OsSbTe (P21/c), (010) surface, 9.8 Å film
functional: HSE03
calculated band gap: 0.00 eV